N loss from TiHNCl* to give TiHCl* and N* on N/Ti-terminated TiN(100)
functional: harmonic transition-state theory on rev-vdW-DF2
remark: this method missed its lab check on barriers
log₁₀ of the forward rate constant kf (s⁻¹) at 200 °C: -18.6
log₁₀ of the forward rate constant kf (s⁻¹) at 300 °C: -13.1
log₁₀ of the forward rate constant kf (s⁻¹) at 400 °C: -9.2
log10(k_rev/s⁻¹) at 300 °C, per site at unit coverages: 11.3

CH3CHCH2* ⟶ CH3CCH2* + H* at the Al-terminated (110) facet of γ-phase TiAl
functional: harmonic transition-state theory on r2SCAN+rVV10//rev-vdW-DF2
remark: the same calculation in rev-vdW-DF2 missed its lab check on barriers; the slab's lower magnetic state isn't used
log₁₀ of the forward rate constant kf (s⁻¹) at 200 °C: 7.7
log₁₀ of the forward rate constant kf (s⁻¹) at 300 °C: 8.2
log₁₀ of the forward rate constant kf (s⁻¹) at 400 °C: 8.5
log10(k_rev/s⁻¹) at 300 °C, per site at unit coverages: 4.6
log₁₀ of the surface reaction probability per collision from the gas phase at 300 °C: -4.0

the reaction AlH(CH3)2Cl* + RuCl(CO)3* → Al(CH3)2Cl* + RuHCl(CO)3* on Al-terminated RuAl(100)
functional: harmonic transition-state theory on optB88-vdW//rev-vdW-DF2
remark: the same calculation in rev-vdW-DF2 missed its lab check on barriers; no saddle, as the path falls straight to the products
log10 k_fwd (s⁻¹ per site, unit coverages) at 200 °C: 1.4
log10 k_fwd (s⁻¹ per site, unit coverages) at 300 °C: 3.4
log10 k_fwd (s⁻¹ per site, unit coverages) at 400 °C: 4.9
log10(k_rev/s⁻¹) at 300 °C, per site at unit coverages: 5.8

C2H2* dissociation to CHC* + H* at the (111) surface of rhodium
functional: harmonic transition-state theory on optB88-vdW//rev-vdW-DF2
remark: the same calculation in rev-vdW-DF2 missed its lab check on barriers
log₁₀ of the forward rate constant kf (s⁻¹) at 200 °C: 3.3
log₁₀ of the forward rate constant kf (s⁻¹) at 300 °C: 5.1
log₁₀ of the forward rate constant kf (s⁻¹) at 400 °C: 6.4
log10(k_rev/s⁻¹) at 300 °C, per site at unit coverages: 7.3
log₁₀ of the surface reaction probability per collision from the gas phase at 300 °C: 0.0

the reaction BHF* → BH* + F* on Mo(110)
functional: harmonic transition-state theory on r2SCAN+rVV10//rev-vdW-DF2
remark: the same calculation in rev-vdW-DF2 missed its lab check on barriers
log₁₀ of the forward rate constant kf (s⁻¹) at 200 °C: 0.4
log₁₀ of the forward rate constant kf (s⁻¹) at 300 °C: 2.5
log₁₀ of the forward rate constant kf (s⁻¹) at 400 °C: 4.0
log10(k_rev/s⁻¹) at 300 °C, per site at unit coverages: 2.6

reaction Ru(Me-amd)2(CO)2* + O* → Ru(Me-amd)(CO)2* + CH3NC(CH3)(O)NCH3* on Ru(10-11), Me-amd: N,N'-dimethylacetamidinate
functional: harmonic transition-state theory on RPBE//rev-vdW-DF2
remark: the saddle is only one stage's, and another may be higher; DFT didn't follow the whole path
log10 k_fwd (s⁻¹ per site, unit coverages) at 200 °C: -7.2
log10 k_fwd (s⁻¹ per site, unit coverages) at 300 °C: -3.8
log10 k_fwd (s⁻¹ per site, unit coverages) at 400 °C: -1.4
log10(k_rev/s⁻¹) at 300 °C, per site at unit coverages: -5.2

decomposition of CH2CC* to CHCC* and H* on the Sc/Si-terminated (010) surface of ScSi indexed with c < a < b
functional: harmonic transition-state theory on rev-vdW-DF2
remark: this method missed its lab check on barriers
log₁₀ of the forward rate constant kf (s⁻¹) at 200 °C: 1.9
log₁₀ of the forward rate constant kf (s⁻¹) at 300 °C: 4.0
log₁₀ of the forward rate constant kf (s⁻¹) at 400 °C: 5.4

SiClI2* → SiClI* + I* on the Si-terminated (10-11) surface of hexagonal MoSi2
functional: harmonic transition-state theory on r2SCAN+rVV10//rev-vdW-DF2
remark: the same calculation in rev-vdW-DF2 missed its lab check on barriers; the surface itself rearranges
log₁₀ of the forward rate constant kf (s⁻¹) at 200 °C: 11.6
log₁₀ of the forward rate constant kf (s⁻¹) at 300 °C: 11.8
log₁₀ of the forward rate constant kf (s⁻¹) at 400 °C: 12.0
log10(k_rev/s⁻¹) at 300 °C, per site at unit coverages: 3.1

the reaction SiClOH* → OH* + SiCl* on Si-terminated Mo3Si(110)
functional: harmonic transition-state theory on r2SCAN+rVV10//rev-vdW-DF2
remark: the same calculation in rev-vdW-DF2 missed its lab check on barriers
log₁₀ of the forward rate constant kf (s⁻¹) at 200 °C: 8.3
log₁₀ of the forward rate constant kf (s⁻¹) at 300 °C: 9.1
log₁₀ of the forward rate constant kf (s⁻¹) at 400 °C: 9.7
log10(k_rev/s⁻¹) at 300 °C, per site at unit coverages: 9.9

the reaction BBB* → B2* + B* on Si-terminated tetragonal WSi2(112)
functional: harmonic transition-state theory on rev-vdW-DF2
remark: this method missed its lab check on barriers; the surface itself rearranges; a lower path, on which other bonds change too, may exist; only an estimate, as no saddle converged
log₁₀ of the forward rate constant kf (s⁻¹) at 200 °C: 0.9
log₁₀ of the forward rate constant kf (s⁻¹) at 300 °C: 3.0
log₁₀ of the forward rate constant kf (s⁻¹) at 400 °C: 4.5

surface reaction H2O* → OH* + H* on the Si-terminated IrSi(011) surface (axes b < a < c)
functional: harmonic transition-state theory on r2SCAN+rVV10//rev-vdW-DF2
remark: the same calculation in rev-vdW-DF2 missed its lab check on barriers
log₁₀ of the forward rate constant kf (s⁻¹) at 200 °C: 11.6
log₁₀ of the forward rate constant kf (s⁻¹) at 300 °C: 11.7
log₁₀ of the forward rate constant kf (s⁻¹) at 400 °C: 11.8
log10(k_rev/s⁻¹) at 300 °C, per site at unit coverages: 1.9
log₁₀ of the surface reaction probability per collision from the gas phase at 300 °C: 0.0

Ta(NH3)Br* dissociation into TaBr* + NH3* on the nitrogen-terminated (10-11) surface of ε-TaN
functional: harmonic transition-state theory on r2SCAN+rVV10//rev-vdW-DF2
remark: the same calculation in rev-vdW-DF2 missed its lab check on barriers; the barrier may be too low, as DFT didn't follow the whole path; the saddle is mainly another motion than the bond's breaking
log₁₀ of the forward rate constant kf (s⁻¹) at 200 °C: 8.9
log₁₀ of the forward rate constant kf (s⁻¹) at 300 °C: 9.5
log₁₀ of the forward rate constant kf (s⁻¹) at 400 °C: 9.9
log10(k_rev/s⁻¹) at 300 °C, per site at unit coverages: 6.3

the reaction Ru(dmbd)(CO)2* → Ru(CO)2* + dmbd* on Ru/Si-terminated CsCl-type RuSi(110), dmbd: 2,3-dimethylbutadiene
functional: harmonic transition-state theory on rev-vdW-DF2
remark: this method missed its lab check on barriers; the saddle has no imaginary mode on a rigid slab
log₁₀ of the forward rate constant kf (s⁻¹) at 200 °C: 1.8
log₁₀ of the forward rate constant kf (s⁻¹) at 300 °C: 3.7
log₁₀ of the forward rate constant kf (s⁻¹) at 400 °C: 5.1
log10(k_rev/s⁻¹) at 300 °C, per site at unit coverages: 4.5

reaction Al(iPr-amd)Cl2* → Al(iPr-amd)Cl* + Cl* on Al/Ni-terminated NiAl(110), iPr-amd: N,N'-diisopropylacetamidinate
functional: harmonic transition-state theory on r2SCAN+rVV10//rev-vdW-DF2
remark: the same calculation in rev-vdW-DF2 missed its lab check on barriers
log₁₀ of the forward rate constant kf (s⁻¹) at 200 °C: 12.3
log₁₀ of the forward rate constant kf (s⁻¹) at 300 °C: 12.4
log₁₀ of the forward rate constant kf (s⁻¹) at 400 °C: 12.5
log10(k_rev/s⁻¹) at 300 °C, per site at unit coverages: 9.1
log₁₀ of the surface reaction probability per collision from the gas phase at 300 °C: 0.0

the reaction SiH2OC(CH3)(CHC(CH3)(O))* → SiHOC(CH3)(CHC(CH3)(O))* + H* on Co/Si-terminated CoSi2(110)
functional: harmonic transition-state theory on optB88-vdW//rev-vdW-DF2
remark: the same calculation in rev-vdW-DF2 missed its lab check on barriers
log₁₀ of the forward rate constant kf (s⁻¹) at 200 °C: 12.0
log₁₀ of the forward rate constant kf (s⁻¹) at 300 °C: 12.3
log₁₀ of the forward rate constant kf (s⁻¹) at 400 °C: 12.4
log10(k_rev/s⁻¹) at 300 °C, per site at unit coverages: 13.1

CHCHCO* + O* -> CCHCO* + OH* on Co (0001)
functional: harmonic transition-state theory on RPBE//rev-vdW-DF2
log10 k_fwd (s⁻¹ per site, unit coverages) at 200 °C: 0.9
log10 k_fwd (s⁻¹ per site, unit coverages) at 300 °C: 3.1
log10 k_fwd (s⁻¹ per site, unit coverages) at 400 °C: 4.6
log10(k_rev/s⁻¹) at 300 °C, per site at unit coverages: 5.9

surface reaction CH2N_ads → CH2_ads + N_ads on CoSi(100), Co/Si termination
functional: harmonic transition-state theory on optB88-vdW//rev-vdW-DF2
remark: the same calculation in rev-vdW-DF2 missed its lab check on barriers
log₁₀ of the forward rate constant kf (s⁻¹) at 200 °C: -1.0
log₁₀ of the forward rate constant kf (s⁻¹) at 300 °C: 1.5
log₁₀ of the forward rate constant kf (s⁻¹) at 400 °C: 3.2
log10(k_rev/s⁻¹) at 300 °C, per site at unit coverages: 4.0

reaction Al(acac)(CH3)* → Al(CH3)* + acac* on Al-terminated θ-CuAl2(001), acac: acetylacetonate
functional: harmonic transition-state theory on r2SCAN+rVV10//rev-vdW-DF2
remark: the same calculation in rev-vdW-DF2 missed its lab check on barriers; the surface itself rearranges
log₁₀ of the forward rate constant kf (s⁻¹) at 200 °C: -0.2
log₁₀ of the forward rate constant kf (s⁻¹) at 300 °C: 2.2
log₁₀ of the forward rate constant kf (s⁻¹) at 400 °C: 3.8
log10(k_rev/s⁻¹) at 300 °C, per site at unit coverages: 5.6

SiH3(ads) → SiH2(ads) + H(ads) on NiSi(010) (Ni/Si termination, b < a < c)
functional: harmonic transition-state theory on optB88-vdW//rev-vdW-DF2
remark: the same calculation in rev-vdW-DF2 missed its lab check on barriers; a pose with a barely broken bond is lower
log₁₀ of the forward rate constant kf (s⁻¹) at 200 °C: 8.0
log₁₀ of the forward rate constant kf (s⁻¹) at 300 °C: 8.8
log₁₀ of the forward rate constant kf (s⁻¹) at 400 °C: 9.3

scission of surface-bound P2 to 2 surface-bound P atoms on the Al/Co termination of CoAl(110)
functional: harmonic transition-state theory on RPBE//rev-vdW-DF2
remark: the saddle has no imaginary mode on a rigid slab
log₁₀ of the forward rate constant kf (s⁻¹) at 200 °C: 10.0
log₁₀ of the forward rate constant kf (s⁻¹) at 300 °C: 10.5
log₁₀ of the forward rate constant kf (s⁻¹) at 400 °C: 10.8
log10(k_rev/s⁻¹) at 300 °C, per site at unit coverages: 4.3

reaction Ni(Cp)* + O* → Ni* + cyclo[CH(O)CHCHCHCH]* on Ni(111)
functional: harmonic transition-state theory on rev-vdW-DF2
remark: this method missed its lab check on barriers; the path may rise further; only an estimate, as no saddle converged
log10 k_fwd (s⁻¹ per site, unit coverages) at 200 °C: -3.9
log10 k_fwd (s⁻¹ per site, unit coverages) at 300 °C: -1.2
log10 k_fwd (s⁻¹ per site, unit coverages) at 400 °C: 0.6
log10(k_rev/s⁻¹) at 300 °C, per site at unit coverages: 10.4

H2_ads + Cl_ads -> HCl_ads + H_ads on IrAl(110) (mixed Al/Ir-terminated)
functional: harmonic transition-state theory on rev-vdW-DF2
remark: this method missed its lab check on barriers; only an estimate, as no saddle converged
log10 k_fwd (s⁻¹ per site, unit coverages) at 200 °C: -4.0
log10 k_fwd (s⁻¹ per site, unit coverages) at 300 °C: -1.6
log10 k_fwd (s⁻¹ per site, unit coverages) at 400 °C: 0.1
log10(k_rev/s⁻¹) at 300 °C, per site at unit coverages: 1.5

reaction Ir(EtCp)(cod)* → Ir(EtCp)* + cod* on Ir(111) precovered with 7.4 O per nm², 1.61 nm² cell, cod: 1,5-cyclooctadiene
functional: harmonic transition-state theory on rev-vdW-DF2
remark: this method missed its lab check on clean surfaces' barriers; includes a transfer of charge that depends on the cell, and is probably overstated; DFT didn't follow the whole path; may be too fast, as any rise to the separated fragments isn't counted
log₁₀ of the forward rate constant kf (s⁻¹) at 200 °C: -5.7
log₁₀ of the forward rate constant kf (s⁻¹) at 300 °C: -2.3
log₁₀ of the forward rate constant kf (s⁻¹) at 400 °C: 0.0

surface reaction SiCl3CH3_ads → CH3_ads + SiCl3_ads on TaSi2(10-12), Si termination
functional: harmonic transition-state theory on RPBE//rev-vdW-DF2
remark: the reactant is unbound in this method, so this means little
log₁₀ of the forward rate constant kf (s⁻¹) at 200 °C: -8.3
log₁₀ of the forward rate constant kf (s⁻¹) at 300 °C: -4.8
log₁₀ of the forward rate constant kf (s⁻¹) at 400 °C: -2.3

BN(ad) → B(ad) + N(ad) on PtSi(011) (Si termination, b < a < c)
functional: harmonic transition-state theory on r2SCAN+rVV10//rev-vdW-DF2
remark: the same calculation in rev-vdW-DF2 missed its lab check on barriers; the surface itself rearranges; the barrier may be far too high, as the path may not begin at the reactant's lowest pose
log₁₀ of the forward rate constant kf (s⁻¹) at 200 °C: -16.1
log₁₀ of the forward rate constant kf (s⁻¹) at 300 °C: -11.1
log₁₀ of the forward rate constant kf (s⁻¹) at 400 °C: -7.5

C2* → 2 C* on the Al/Rh-terminated RhAl(110) surface
functional: harmonic transition-state theory on r2SCAN+rVV10//rev-vdW-DF2
remark: the same calculation in rev-vdW-DF2 missed its lab check on barriers; only an estimate, as no saddle converged
log₁₀ of the forward rate constant kf (s⁻¹) at 200 °C: -18.7
log₁₀ of the forward rate constant kf (s⁻¹) at 300 °C: -13.2
log₁₀ of the forward rate constant kf (s⁻¹) at 400 °C: -9.2
log10(k_rev/s⁻¹) at 300 °C, per site at unit coverages: 4.6

dissociation of adsorbed AlCl3I into AlCl3* and I* on Al-terminated Al3Ta(110)
functional: harmonic transition-state theory on RPBE//rev-vdW-DF2
log₁₀ of the forward rate constant kf (s⁻¹) at 200 °C: 5.3
log₁₀ of the forward rate constant kf (s⁻¹) at 300 °C: 6.6
log₁₀ of the forward rate constant kf (s⁻¹) at 400 °C: 7.4
log10(k_rev/s⁻¹) at 300 °C, per site at unit coverages: -0.6

surface reaction AlHBr_ads → AlBr_ads + H_ads on Al3Sc(111), Al/Sc termination
functional: harmonic transition-state theory on r2SCAN+rVV10//rev-vdW-DF2
remark: the same calculation in rev-vdW-DF2 missed its lab check on barriers
log₁₀ of the forward rate constant kf (s⁻¹) at 200 °C: 10.2
log₁₀ of the forward rate constant kf (s⁻¹) at 300 °C: 10.7
log₁₀ of the forward rate constant kf (s⁻¹) at 400 °C: 11.1
log10(k_rev/s⁻¹) at 300 °C, per site at unit coverages: 8.1

amidinate-to-amidine conversion on Cu(111) (iPr-amd* + HCOOH* → HiPr-amd* + HCOO*), HiPr-amd: N,N'-diisopropylacetamidine, iPr-amd: N,N'-diisopropylacetamidinate
functional: harmonic transition-state theory on r2SCAN+rVV10//rev-vdW-DF2
remark: the same calculation in rev-vdW-DF2 missed its lab check on barriers
log10 k_fwd (s⁻¹ per site, unit coverages) at 200 °C: 11.4
log10 k_fwd (s⁻¹ per site, unit coverages) at 300 °C: 11.4
log10 k_fwd (s⁻¹ per site, unit coverages) at 400 °C: 11.4
log10(k_rev/s⁻¹) at 300 °C, per site at unit coverages: 7.0

CH3NH(ads) → CH2NH(ads) + H(ads) on TiSi(210) (Si termination, b < c < a setting)
functional: harmonic transition-state theory on RPBE//rev-vdW-DF2
log₁₀ of the forward rate constant kf (s⁻¹) at 200 °C: 1.8
log₁₀ of the forward rate constant kf (s⁻¹) at 300 °C: 3.6
log₁₀ of the forward rate constant kf (s⁻¹) at 400 °C: 5.0
log10(k_rev/s⁻¹) at 300 °C, per site at unit coverages: 9.3

reaction Pt(acac)* → Pt(CH3C(O)CHC(CH2)O)* + H* on Pt(111), acac: acetylacetonate
functional: harmonic transition-state theory on r2SCAN+rVV10//rev-vdW-DF2
remark: the same calculation in rev-vdW-DF2 missed its lab check on barriers
log₁₀ of the forward rate constant kf (s⁻¹) at 200 °C: 6.8
log₁₀ of the forward rate constant kf (s⁻¹) at 300 °C: 7.6
log₁₀ of the forward rate constant kf (s⁻¹) at 400 °C: 8.1
log10(k_rev/s⁻¹) at 300 °C, per site at unit coverages: 3.2

the reaction NHNH* → 2 NH* on Mo/N-terminated β-Mo2N(001)
functional: harmonic transition-state theory on optB88-vdW//rev-vdW-DF2
remark: the same calculation in rev-vdW-DF2 missed its lab check on barriers
log₁₀ of the forward rate constant kf (s⁻¹) at 200 °C: 3.0
log₁₀ of the forward rate constant kf (s⁻¹) at 300 °C: 4.9
log₁₀ of the forward rate constant kf (s⁻¹) at 400 °C: 6.3
log10(k_rev/s⁻¹) at 300 °C, per site at unit coverages: -8.5
log₁₀ of the surface reaction probability per collision from the gas phase at 300 °C: 0.0